Relaxed structures from a DFT study of acac adsorbed on Al-terminated θ-CuAl2(001) precovered with 10.9 Al per nm²

They can include metastable forms and reference structures, such as a clean host or a free molecule. Learned potentials proposed many of the starting structures, and made any amorphous part.

A slab (Al100Cu30), relaxed in rev-vdW-DF2 with the first 60 atoms held:
130
Lattice="13.5152 0 0 0 13.5152 0 0 0 22.5" pbc="T T F"
Al 2.275 0.068 6
Al 5.474 0.428 6
Al 13.447 2.275 6
Al 3.131 2.635 6
Al 7.681 2.771 6
Al 10.88 3.131 6
Al 5.338 4.978 6
Al 8.537 5.338 6
Al 13.087 5.474 6
Al 2.771 5.834 6
Al 10.744 7.681 6
Al 0.428 8.041 6
Al 4.978 8.177 6
Al 8.177 8.537 6
Al 2.635 10.384 6
Al 5.834 10.744 6
Al 10.384 10.88 6
Al 0.068 11.24 6
Al 8.041 13.087 6
Al 11.24 13.447 6
Cu 0 0 7.218
Cu 9.461 1.352 7.218
Cu 5.406 2.703 7.218
Cu 1.352 4.055 7.218
Cu 10.812 5.406 7.218
Cu 6.758 6.758 7.218
Cu 2.703 8.109 7.218
Cu 12.164 9.461 7.218
Cu 8.109 10.812 7.218
Cu 4.055 12.164 7.218
Al 3.987 0.924 8.435
Al 7.186 1.284 8.435
Al 11.736 1.419 8.435
Al 1.419 1.779 8.435
Al 9.393 3.627 8.435
Al 12.591 3.987 8.435
Al 3.627 4.122 8.435
Al 6.826 4.482 8.435
Al 1.284 6.33 8.435
Al 4.482 6.69 8.435
Al 9.033 6.826 8.435
Al 12.232 7.186 8.435
Al 6.69 9.033 8.435
Al 9.889 9.393 8.435
Al 0.924 9.529 8.435
Al 4.122 9.889 8.435
Al 12.096 11.736 8.435
Al 1.779 12.096 8.435
Al 6.33 12.232 8.435
Al 9.529 12.591 8.435
Cu 0 0 9.653
Cu 9.461 1.352 9.653
Cu 5.406 2.703 9.653
Cu 1.352 4.055 9.653
Cu 10.812 5.406 9.653
Cu 6.758 6.758 9.653
Cu 2.703 8.109 9.653
Cu 12.164 9.461 9.653
Cu 8.109 10.812 9.653
Cu 4.055 12.164 9.653
Al 2.272 0.029 10.849
Al 5.469 0.44 10.798
Al 13.432 2.278 10.808
Al 3.115 2.592 10.8
Al 7.697 2.817 10.801
Al 10.893 3.13 10.809
Al 5.34 4.968 10.798
Al 2.741 5.822 10.841
Al 10.736 7.695 10.842
Al 4.984 8.188 10.794
Al 8.179 8.538 10.821
Al 2.629 10.383 10.822
Al 5.828 10.733 10.793
Al 0.072 11.228 10.842
Al 8.066 13.101 10.838
Al 8.539 5.377 10.852
Al 13.104 5.476 10.88
Al 0.435 8.042 10.891
Al 10.376 10.88 10.892
Al 11.223 13.447 10.882
Cu 5.405 2.705 12.038
Cu 9.455 1.384 12.128
Cu 1.354 4.022 12.128
Cu 10.821 5.443 12.113
Cu 6.752 6.739 12.112
Cu 2.711 8.09 12.134
Cu 12.161 9.461 12.128
Cu 8.099 10.835 12.134
Cu 4.056 12.185 12.112
Cu 13.507 13.481 12.114
Al 1.491 1.709 13.02
Al 9.329 3.697 13.03
Al 4.454 6.556 12.98
Al 6.354 12.366 12.979
Al 7.134 1.378 13.107
Al 3.676 4.026 13.111
Al 6.674 9.014 13.082
Al 4.149 9.907 13.073
Al 4.118 0.972 13.205
Al 11.738 1.475 13.183
Al 12.59 3.932 13.185
Al 6.7 4.435 13.198
Al 8.984 6.891 13.228
Al 12.305 7.157 13.175
Al 9.807 9.369 13.233
Al 1.001 9.553 13.235
Al 12.033 11.76 13.181
Al 1.825 12.031 13.229
Al 1.416 6.243 13.309
Al 9.412 12.672 13.297
Al 0.083 0.047 14.722
Al 10.737 5.368 14.722
Al 12.158 9.453 14.704
Al 9.276 1.663 14.819
Al 1.536 3.729 14.825
Al 4.298 12.126 14.847
Al 6.497 6.807 14.85
Al 3.077 8.087 14.858
Al 7.732 10.854 14.863
Al 2.551 0.759 15.407
Al 8.259 4.685 15.407
Al 3.94 5.526 15.415
Al 5.402 9.47 15.441
Al 6.829 13.411 15.416
Al 0.542 7.873 15.537
Al 10.273 11.052 15.533
Al 6.736 2.571 15.64
Al 13.226 5.47 15.556
Al 11.113 13.45 15.554
Al 4.096 2.856 15.652

A slab (Al100Cu30), relaxed in rev-vdW-DF2 with the first 60 atoms held:
130
Lattice="13.5152 0 0 0 13.5152 0 0 0 22.5" pbc="T T F"
Al 2.275 0.068 6
Al 5.474 0.428 6
Al 13.447 2.275 6
Al 3.131 2.635 6
Al 7.681 2.771 6
Al 10.88 3.131 6
Al 5.338 4.978 6
Al 8.537 5.338 6
Al 13.087 5.474 6
Al 2.771 5.834 6
Al 10.744 7.681 6
Al 0.428 8.041 6
Al 4.978 8.177 6
Al 8.177 8.537 6
Al 2.635 10.384 6
Al 5.834 10.744 6
Al 10.384 10.88 6
Al 0.068 11.24 6
Al 8.041 13.087 6
Al 11.24 13.447 6
Cu 0 0 7.218
Cu 9.461 1.352 7.218
Cu 5.406 2.703 7.218
Cu 1.352 4.055 7.218
Cu 10.812 5.406 7.218
Cu 6.758 6.758 7.218
Cu 2.703 8.109 7.218
Cu 12.164 9.461 7.218
Cu 8.109 10.812 7.218
Cu 4.055 12.164 7.218
Al 3.987 0.924 8.435
Al 7.186 1.284 8.435
Al 11.736 1.419 8.435
Al 1.419 1.779 8.435
Al 9.393 3.627 8.435
Al 12.591 3.987 8.435
Al 3.627 4.122 8.435
Al 6.826 4.482 8.435
Al 1.284 6.33 8.435
Al 4.482 6.69 8.435
Al 9.033 6.826 8.435
Al 12.232 7.186 8.435
Al 6.69 9.033 8.435
Al 9.889 9.393 8.435
Al 0.924 9.529 8.435
Al 4.122 9.889 8.435
Al 12.096 11.736 8.435
Al 1.779 12.096 8.435
Al 6.33 12.232 8.435
Al 9.529 12.591 8.435
Cu 0 0 9.653
Cu 9.461 1.352 9.653
Cu 5.406 2.703 9.653
Cu 1.352 4.055 9.653
Cu 10.812 5.406 9.653
Cu 6.758 6.758 9.653
Cu 2.703 8.109 9.653
Cu 12.164 9.461 9.653
Cu 8.109 10.812 9.653
Cu 4.055 12.164 9.653
Al 2.267 0.071 10.843
Al 5.514 0.409 10.806
Al 3.125 2.63 10.841
Al 10.928 3.126 10.812
Al 5.32 4.998 10.825
Al 8.519 5.31 10.811
Al 13.107 5.504 10.823
Al 0.414 8.032 10.82
Al 4.995 8.205 10.809
Al 8.193 8.515 10.818
Al 2.609 10.383 10.801
Al 10.361 10.886 10.791
Al 0.039 11.227 10.841
Al 8.036 13.094 10.826
Al 11.231 13.466 10.814
Al 13.504 2.269 10.896
Al 7.666 2.741 10.863
Al 2.726 5.861 10.895
Al 10.784 7.654 10.879
Al 5.858 10.781 10.868
Cu 9.479 1.367 12.123
Cu 5.424 2.711 12.121
Cu 1.398 4.054 12.149
Cu 10.815 5.404 12.124
Cu 6.748 6.758 12.06
Cu 2.699 8.134 12.107
Cu 12.124 9.461 12.126
Cu 8.094 10.787 12.116
Cu 4.054 12.156 12.12
Cu 13.502 13.487 12.156
Al 4.011 0.9 13.044
Al 9.282 3.657 13.018
Al 9.852 9.301 13.046
Al 4.227 9.866 13.023
Al 11.811 11.808 12.977
Al 1.716 11.927 13.037
Al 11.819 1.532 13.101
Al 12.654 4.12 13.133
Al 3.686 4.215 13.11
Al 4.527 6.764 13.126
Al 8.96 6.777 13.127
Al 7.176 1.228 13.241
Al 6.75 4.614 13.236
Al 6.755 8.925 13.202
Al 0.825 9.383 13.161
Al 9.265 12.668 13.225
Al 1.431 1.693 13.282
Al 1.253 6.426 13.312
Al 6.333 12.193 13.303
Al 12.164 7.222 13.376
Al 9.685 1.403 14.842
Al 5.362 2.753 14.797
Al 1.389 4.049 14.783
Al 10.673 5.299 14.842
Al 3.841 12.093 14.84
Al 13.371 13.101 14.85
Al 2.82 8.385 14.869
Al 12.117 9.789 14.902
Al 8.301 10.625 14.905
Al 7.983 3.484 15.399
Al 3.439 5.739 15.422
Al 10.02 7.981 15.414
Al 5.6 10.038 15.396
Al 1.302 10.703 15.438
Al 10.68 12.218 15.443
Al 3.216 1.227 15.535
Al 11.977 2.982 15.463
Al 8.009 6.144 15.665
Al 5.577 7.379 15.658
Al 0.733 1.775 16.076

A slab (Al100Cu30), relaxed in rev-vdW-DF2 with the first 60 atoms held:
130
Lattice="13.5152 0 0 0 13.5152 0 0 0 22.5" pbc="T T F"
Al 2.275 0.068 6
Al 5.474 0.428 6
Al 13.447 2.275 6
Al 3.131 2.635 6
Al 7.681 2.771 6
Al 10.88 3.131 6
Al 5.338 4.978 6
Al 8.537 5.338 6
Al 13.087 5.474 6
Al 2.771 5.834 6
Al 10.744 7.681 6
Al 0.428 8.041 6
Al 4.978 8.177 6
Al 8.177 8.537 6
Al 2.635 10.384 6
Al 5.834 10.744 6
Al 10.384 10.88 6
Al 0.068 11.24 6
Al 8.041 13.087 6
Al 11.24 13.447 6
Cu 0 0 7.218
Cu 9.461 1.352 7.218
Cu 5.406 2.703 7.218
Cu 1.352 4.055 7.218
Cu 10.812 5.406 7.218
Cu 6.758 6.758 7.218
Cu 2.703 8.109 7.218
Cu 12.164 9.461 7.218
Cu 8.109 10.812 7.218
Cu 4.055 12.164 7.218
Al 3.987 0.924 8.435
Al 7.186 1.284 8.435
Al 11.736 1.419 8.435
Al 1.419 1.779 8.435
Al 9.393 3.627 8.435
Al 12.591 3.987 8.435
Al 3.627 4.122 8.435
Al 6.826 4.482 8.435
Al 1.284 6.33 8.435
Al 4.482 6.69 8.435
Al 9.033 6.826 8.435
Al 12.232 7.186 8.435
Al 6.69 9.033 8.435
Al 9.889 9.393 8.435
Al 0.924 9.529 8.435
Al 4.122 9.889 8.435
Al 12.096 11.736 8.435
Al 1.779 12.096 8.435
Al 6.33 12.232 8.435
Al 9.529 12.591 8.435
Cu 0 0 9.653
Cu 9.461 1.352 9.653
Cu 5.406 2.703 9.653
Cu 1.352 4.055 9.653
Cu 10.812 5.406 9.653
Cu 6.758 6.758 9.653
Cu 2.703 8.109 9.653
Cu 12.164 9.461 9.653
Cu 8.109 10.812 9.653
Cu 4.055 12.164 9.653
Al 2.284 0.05 10.814
Al 5.479 0.421 10.825
Al 13.478 2.289 10.842
Al 3.154 2.63 10.791
Al 10.907 3.132 10.802
Al 5.323 5 10.818
Al 8.521 5.311 10.809
Al 13.101 5.482 10.821
Al 0.408 8.011 10.822
Al 4.996 8.205 10.811
Al 8.194 8.517 10.825
Al 2.587 10.389 10.812
Al 10.39 10.886 10.841
Al 8.002 13.105 10.807
Al 11.248 13.444 10.843
Al 7.658 2.735 10.867
Al 2.732 5.861 10.879
Al 10.79 7.654 10.896
Al 5.849 10.775 10.863
Al 0.011 11.246 10.895
Cu 9.463 1.359 12.12
Cu 5.424 2.728 12.116
Cu 1.392 4.056 12.127
Cu 10.817 5.382 12.108
Cu 6.767 6.758 12.059
Cu 2.7 8.111 12.125
Cu 12.116 9.462 12.149
Cu 8.089 10.804 12.121
Cu 4.035 12.149 12.122
Cu 0.015 0.028 12.156
Al 11.801 1.587 13.038
Al 1.706 1.708 12.977
Al 9.289 3.648 13.023
Al 3.664 4.213 13.047
Al 4.233 9.858 13.017
Al 9.502 12.615 13.045
Al 4.556 6.738 13.128
Al 8.986 6.749 13.128
Al 9.828 9.298 13.108
Al 0.86 9.394 13.134
Al 1.696 11.983 13.101
Al 4.251 0.846 13.225
Al 12.689 4.131 13.161
Al 6.763 4.591 13.202
Al 6.764 8.9 13.237
Al 6.338 12.284 13.243
Al 7.184 1.318 13.299
Al 12.262 7.09 13.313
Al 12.084 11.822 13.281
Al 1.352 6.294 13.377
Al 9.675 1.419 14.841
Al 2.846 8.218 14.844
Al 12.123 9.468 14.78
Al 8.152 10.76 14.796
Al 3.831 12.113 14.842
Al 0.149 0.416 14.851
Al 5.218 2.887 14.901
Al 1.398 3.727 14.903
Al 10.692 5.13 14.87
Al 2.837 1.3 15.443
Al 12.211 2.813 15.439
Al 7.918 3.476 15.397
Al 3.492 5.537 15.414
Al 10.072 7.777 15.423
Al 5.527 10.025 15.4
Al 1.543 10.534 15.461
Al 10.304 12.281 15.533
Al 7.938 6.133 15.66
Al 5.505 7.366 15.667
Al 12.788 11.741 16.073

A slab (Al100C5Cu30H7O2), relaxed in rev-vdW-DF2 with the first 60 atoms held:
144
Lattice="13.5152 0 0 0 13.5152 0 0 0 27.5" pbc="T T F"
Al 2.275 0.068 6
Al 5.474 0.428 6
Al 13.447 2.275 6
Al 3.131 2.635 6
Al 7.681 2.771 6
Al 10.88 3.131 6
Al 5.338 4.978 6
Al 8.537 5.338 6
Al 13.087 5.474 6
Al 2.771 5.834 6
Al 10.744 7.681 6
Al 0.428 8.041 6
Al 4.978 8.177 6
Al 8.177 8.537 6
Al 2.635 10.384 6
Al 5.834 10.744 6
Al 10.384 10.88 6
Al 0.068 11.24 6
Al 8.041 13.087 6
Al 11.24 13.447 6
Cu 0 0 7.218
Cu 9.461 1.352 7.218
Cu 5.406 2.703 7.218
Cu 1.352 4.055 7.218
Cu 10.812 5.406 7.218
Cu 6.758 6.758 7.218
Cu 2.703 8.109 7.218
Cu 12.164 9.461 7.218
Cu 8.109 10.812 7.218
Cu 4.055 12.164 7.218
Al 3.987 0.924 8.435
Al 7.186 1.284 8.435
Al 11.736 1.419 8.435
Al 1.419 1.779 8.435
Al 9.393 3.627 8.435
Al 12.591 3.987 8.435
Al 3.627 4.122 8.435
Al 6.826 4.482 8.435
Al 1.284 6.33 8.435
Al 4.482 6.69 8.435
Al 9.033 6.826 8.435
Al 12.232 7.186 8.435
Al 6.69 9.033 8.435
Al 9.889 9.393 8.435
Al 0.924 9.529 8.435
Al 4.122 9.889 8.435
Al 12.096 11.736 8.435
Al 1.779 12.096 8.435
Al 6.33 12.232 8.435
Al 9.529 12.591 8.435
Cu 0 0 9.653
Cu 9.461 1.352 9.653
Cu 5.406 2.703 9.653
Cu 1.352 4.055 9.653
Cu 10.812 5.406 9.653
Cu 6.758 6.758 9.653
Cu 2.703 8.109 9.653
Cu 12.164 9.461 9.653
Cu 8.109 10.812 9.653
Cu 4.055 12.164 9.653
Al 2.291 0.047 10.799
Al 5.481 0.419 10.813
Al 13.488 2.279 10.837
Al 3.164 2.623 10.793
Al 10.913 3.123 10.797
Al 5.326 4.999 10.829
Al 8.522 5.316 10.819
Al 13.109 5.478 10.799
Al 0.409 8.008 10.802
Al 4.992 8.188 10.815
Al 8.197 8.511 10.825
Al 2.596 10.392 10.803
Al 10.39 10.871 10.838
Al 8.001 13.105 10.798
Al 11.251 13.431 10.826
Al 7.662 2.736 10.87
Al 2.75 5.861 10.889
Al 10.766 7.659 10.895
Al 5.85 10.759 10.859
Al 0.015 11.248 10.889
Cu 0.026 0.023 12.146
Cu 9.474 1.343 12.105
Cu 5.423 2.713 12.111
Cu 1.432 4.032 12.12
Cu 10.825 5.379 12.12
Cu 6.759 6.749 12.105
Cu 2.709 8.108 12.121
Cu 8.101 10.808 12.104
Cu 4.047 12.145 12.112
Cu 12.113 9.459 12.157
Al 11.805 1.546 13.028
Al 1.725 1.689 12.974
Al 9.309 3.615 13.028
Al 4.228 9.86 13.008
Al 9.535 12.603 13.011
Al 12.731 4.05 13.096
Al 3.694 4.223 13.077
Al 9.829 9.315 13.144
Al 0.885 9.468 13.055
Al 1.728 12.024 13.099
Al 4.261 0.825 13.216
Al 6.796 4.532 13.19
Al 8.983 6.734 13.162
Al 4.565 6.762 13.206
Al 12.408 7.073 13.175
Al 6.758 8.94 13.193
Al 6.339 12.288 13.224
Al 7.194 1.305 13.289
Al 12.113 11.837 13.3
Al 1.414 6.244 13.375
Al 0.175 0.407 14.85
Al 9.703 1.367 14.823
Al 10.862 5.096 14.76
Al 2.706 8.238 14.785
Al 12.232 9.506 14.769
Al 8.113 10.811 14.751
Al 5.225 2.832 14.884
Al 1.395 3.666 14.913
Al 3.844 12.098 14.852
Al 10.405 7.677 15.277
Al 2.857 1.262 15.441
Al 12.229 2.776 15.412
Al 7.903 3.302 15.388
Al 3.309 5.58 15.426
Al 5.53 10.028 15.354
Al 1.497 10.568 15.436
Al 10.298 12.234 15.503
Al 8.237 5.888 15.687
Al 12.777 11.794 16.125
O 6.631 6.458 16.249
Al 5.088 7.524 16.174
O 9.132 7.317 16.612
H 9.838 9.817 17.437
C 6.328 6.93 17.651
C 8.602 8.071 17.672
H 5.187 5.145 18.127
C 7.359 7.846 18.149
C 9.564 9.073 18.21
H 10.499 8.589 18.538
C 5.981 5.772 18.559
H 6.863 5.135 18.76
H 7.079 8.423 19.034
H 9.129 9.616 19.059
H 5.623 6.16 19.525

A slab (Al100C5Cu30H7O2), relaxed in rev-vdW-DF2 with the first 60 atoms held:
144
Lattice="13.5152 0 0 0 13.5152 0 0 0 27.5" pbc="T T F"
Al 2.275 0.068 6
Al 5.474 0.428 6
Al 13.447 2.275 6
Al 3.131 2.635 6
Al 7.681 2.771 6
Al 10.88 3.131 6
Al 5.338 4.978 6
Al 8.537 5.338 6
Al 13.087 5.474 6
Al 2.771 5.834 6
Al 10.744 7.681 6
Al 0.428 8.041 6
Al 4.978 8.177 6
Al 8.177 8.537 6
Al 2.635 10.384 6
Al 5.834 10.744 6
Al 10.384 10.88 6
Al 0.068 11.24 6
Al 8.041 13.087 6
Al 11.24 13.447 6
Cu 0 0 7.218
Cu 9.461 1.352 7.218
Cu 5.406 2.703 7.218
Cu 1.352 4.055 7.218
Cu 10.812 5.406 7.218
Cu 6.758 6.758 7.218
Cu 2.703 8.109 7.218
Cu 12.164 9.461 7.218
Cu 8.109 10.812 7.218
Cu 4.055 12.164 7.218
Al 3.987 0.924 8.435
Al 7.186 1.284 8.435
Al 11.736 1.419 8.435
Al 1.419 1.779 8.435
Al 9.393 3.627 8.435
Al 12.591 3.987 8.435
Al 3.627 4.122 8.435
Al 6.826 4.482 8.435
Al 1.284 6.33 8.435
Al 4.482 6.69 8.435
Al 9.033 6.826 8.435
Al 12.232 7.186 8.435
Al 6.69 9.033 8.435
Al 9.889 9.393 8.435
Al 0.924 9.529 8.435
Al 4.122 9.889 8.435
Al 12.096 11.736 8.435
Al 1.779 12.096 8.435
Al 6.33 12.232 8.435
Al 9.529 12.591 8.435
Cu 0 0 9.653
Cu 9.461 1.352 9.653
Cu 5.406 2.703 9.653
Cu 1.352 4.055 9.653
Cu 10.812 5.406 9.653
Cu 6.758 6.758 9.653
Cu 2.703 8.109 9.653
Cu 12.164 9.461 9.653
Cu 8.109 10.812 9.653
Cu 4.055 12.164 9.653
Al 2.286 0.089 10.841
Al 5.496 0.414 10.795
Al 13.477 2.308 10.843
Al 3.15 2.678 10.844
Al 10.9 3.139 10.797
Al 5.328 4.997 10.82
Al 8.517 5.305 10.804
Al 13.081 5.464 10.832
Al 0.403 7.997 10.81
Al 4.979 8.185 10.85
Al 8.197 8.523 10.801
Al 2.613 10.382 10.828
Al 10.401 10.911 10.817
Al 8.021 13.101 10.805
Al 11.257 13.461 10.834
Al 7.654 2.744 10.854
Al 2.768 5.854 10.863
Al 10.8 7.636 10.878
Al 5.832 10.732 10.876
Al 0.038 11.247 10.874
Cu 9.464 1.361 12.111
Cu 5.415 2.747 12.109
Cu 1.394 4.098 12.083
Cu 10.798 5.35 12.121
Cu 6.756 6.771 12.056
Cu 2.706 8.093 12.122
Cu 12.124 9.478 12.126
Cu 8.095 10.809 12.129
Cu 4.044 12.14 12.127
Cu 0.029 0.06 12.166
Al 11.772 1.634 12.997
Al 9.24 3.647 13.013
Al 9.84 9.264 13.013
Al 4.069 0.905 13.05
Al 1.579 1.874 13.119
Al 3.669 4.298 13.115
Al 1.148 6.362 13.146
Al 8.965 6.75 13.117
Al 0.853 9.392 13.12
Al 4.159 9.834 13.117
Al 1.686 11.977 13.129
Al 9.492 12.632 13.079
Al 6.698 4.626 13.243
Al 6.757 8.932 13.198
Al 12.059 11.819 13.196
Al 6.378 12.342 13.191
Al 7.181 1.321 13.256
Al 12.771 4.169 13.276
Al 4.616 6.85 13.302
Al 12.097 7.136 13.337
Al 13.508 0.381 14.754
Al 9.622 1.371 14.821
Al 5.275 2.762 14.779
Al 10.632 5.21 14.842
Al 12.088 9.508 14.754
Al 8.358 10.68 14.807
Al 3.883 12.175 14.783
Al 2.601 7.92 14.886
Al 2.238 5.155 15.271
Al 5.774 10.343 15.26
Al 11.896 2.809 15.437
Al 7.904 3.453 15.388
Al 9.983 7.914 15.403
Al 1.741 10.414 15.425
Al 3.044 1.206 15.476
Al 10.473 12.27 15.518
Al 7.976 6.119 15.64
Al 0.997 2.867 15.733
Al 5.573 7.24 15.804
Al 12.988 11.677 16.037
O 2.804 6.62 16.261
O 5.483 9.037 16.568
C 4.08 6.723 17.111
H 4.257 4.553 17.254
C 4.637 9.056 17.682
H 4.279 11.167 17.805
C 4.171 5.438 17.91
C 3.948 7.935 17.968
C 4.634 10.336 18.44
H 5.07 5.455 18.545
H 3.29 5.301 18.563
H 3.295 7.927 18.849
H 5.654 10.59 18.772
H 3.978 10.264 19.316

A slab (Al100C5Cu30H7O2), relaxed in rev-vdW-DF2 with the first 60 atoms held:
144
Lattice="13.5152 0 0 0 13.5152 0 0 0 27.5" pbc="T T F"
Al 2.275 0.068 6
Al 5.474 0.428 6
Al 13.447 2.275 6
Al 3.131 2.635 6
Al 7.681 2.771 6
Al 10.88 3.131 6
Al 5.338 4.978 6
Al 8.537 5.338 6
Al 13.087 5.474 6
Al 2.771 5.834 6
Al 10.744 7.681 6
Al 0.428 8.041 6
Al 4.978 8.177 6
Al 8.177 8.537 6
Al 2.635 10.384 6
Al 5.834 10.744 6
Al 10.384 10.88 6
Al 0.068 11.24 6
Al 8.041 13.087 6
Al 11.24 13.447 6
Cu 0 0 7.218
Cu 9.461 1.352 7.218
Cu 5.406 2.703 7.218
Cu 1.352 4.055 7.218
Cu 10.812 5.406 7.218
Cu 6.758 6.758 7.218
Cu 2.703 8.109 7.218
Cu 12.164 9.461 7.218
Cu 8.109 10.812 7.218
Cu 4.055 12.164 7.218
Al 3.987 0.924 8.435
Al 7.186 1.284 8.435
Al 11.736 1.419 8.435
Al 1.419 1.779 8.435
Al 9.393 3.627 8.435
Al 12.591 3.987 8.435
Al 3.627 4.122 8.435
Al 6.826 4.482 8.435
Al 1.284 6.33 8.435
Al 4.482 6.69 8.435
Al 9.033 6.826 8.435
Al 12.232 7.186 8.435
Al 6.69 9.033 8.435
Al 9.889 9.393 8.435
Al 0.924 9.529 8.435
Al 4.122 9.889 8.435
Al 12.096 11.736 8.435
Al 1.779 12.096 8.435
Al 6.33 12.232 8.435
Al 9.529 12.591 8.435
Cu 0 0 9.653
Cu 9.461 1.352 9.653
Cu 5.406 2.703 9.653
Cu 1.352 4.055 9.653
Cu 10.812 5.406 9.653
Cu 6.758 6.758 9.653
Cu 2.703 8.109 9.653
Cu 12.164 9.461 9.653
Cu 8.109 10.812 9.653
Cu 4.055 12.164 9.653
Al 2.282 0.04 10.82
Al 5.474 0.419 10.832
Al 13.482 2.273 10.836
Al 3.15 2.61 10.778
Al 10.918 3.131 10.801
Al 5.317 4.983 10.804
Al 8.523 5.351 10.83
Al 13.099 5.474 10.816
Al 0.415 8.013 10.808
Al 5.003 8.225 10.793
Al 8.214 8.51 10.805
Al 2.601 10.39 10.811
Al 10.4 10.877 10.838
Al 8.002 13.117 10.798
Al 11.253 13.437 10.832
Al 7.657 2.748 10.854
Al 2.709 5.841 10.85
Al 10.768 7.66 10.909
Al 5.854 10.803 10.855
Al 0.031 11.236 10.9
Cu 9.469 1.357 12.109
Cu 5.425 2.7 12.109
Cu 1.381 4.03 12.098
Cu 10.813 5.4 12.149
Cu 6.739 6.777 12.134
Cu 2.716 8.104 12.11
Cu 8.133 10.837 12.098
Cu 4.034 12.157 12.122
Cu 0.026 0.016 12.152
Cu 12.132 9.456 12.153
Al 11.815 1.564 13.029
Al 1.7 1.703 12.984
Al 9.247 3.649 12.967
Al 4.417 6.596 12.977
Al 4.201 9.879 13.019
Al 9.548 12.619 13.016
Al 3.624 4.086 13.064
Al 6.743 9.066 13.076
Al 0.92 9.354 13.147
Al 1.712 11.969 13.122
Al 12.703 4.098 13.158
Al 6.724 4.537 13.194
Al 12.461 7.056 13.164
Al 9.831 9.294 13.157
Al 6.32 12.272 13.248
Al 4.263 0.844 13.255
Al 7.184 1.308 13.302
Al 8.918 6.705 13.261
Al 12.111 11.821 13.288
Al 1.492 6.238 13.423
Al 12.242 9.464 14.742
Al 9.693 1.401 14.796
Al 8.125 10.844 14.767
Al 0.187 0.379 14.854
Al 1.43 3.739 14.913
Al 10.646 4.909 14.89
Al 6.173 7.102 14.926
Al 3.079 8.197 14.943
Al 3.863 12.093 14.878
Al 5.198 2.917 15.002
Al 10.484 7.562 15.24
Al 7.952 3.381 15.337
Al 12.287 2.751 15.44
Al 3.709 5.475 15.389
Al 5.542 9.868 15.38
Al 2.832 1.291 15.459
Al 1.575 10.475 15.477
Al 10.339 12.295 15.5
Al 12.82 11.736 16.083
Al 8.158 5.899 16.18
O 9.368 7.406 16.794
H 9.947 9.998 17.322
O 7.53 5.738 17.897
C 9.286 8.068 17.961
H 11.228 8.961 17.956
C 10.172 9.248 18.105
C 7.614 6.51 18.931
C 8.441 7.647 18.974
H 10.061 9.718 19.089
H 5.697 6.16 19.782
H 8.439 8.24 19.887
C 6.755 6.128 20.093
H 6.965 5.087 20.381
H 6.9 6.787 20.956
